Calculated properties

Crystal & System & Functional & Remark & Saddle-point energy relative to the neutral site and a free H atom [eV] \\
\hline
near-interface V_O, SiO2 on the polar faces of Al0.25Ga0.75N & 5.9 Å into the amorphous SiO2 from interface 1, the metal face, (0001), of Al0.25Ga0.75N against SiO2, total charge 0, reaction: among the atoms of Si-Si + a free H atom, a step that forms Si-H & hybrid DFT (HSE06) & one path at one site in one model; a more direct path may be much lower; a doubtful saddle; no saddle lies above both ends; not checked against measurements & 0.12 \\